Calculations on an O atom (bonded to 3 In and 1 Zn; 3.90 Å from the defect) at interstitial H (charge +1; as a hydroxyl; nearest metals Zn at 2.6 Å, Zn at 2.6 Å, Zn at 2.7 Å, In at 2.9 Å and Ga at 3.1 Å) in amorphous InGaZnO4 quenched at 270 K/ps with r2SCAN meta-GGA (remark: not checked against measurements; a learned potential made the glass; without the cell's charged background, about 0.2 eV higher per unit of positive charge; with the core hole its sign may differ) yield an initial-state O 1s binding-energy shift (relative to its element's mean in the defect-free film) of 0.20 eV and an initial-state O 1s binding-energy shift (relative to the same atom without the defect) of 0.13 eV.